DFT results

LiAgGa2S4 (I-4) by DFT-HSE06 → calculated minimum direct band gap 3.213 eV
Au2CdSiSe2Te2 (No. 5) by DFT (LDA) → calculated minimum direct band gap 0.644 eV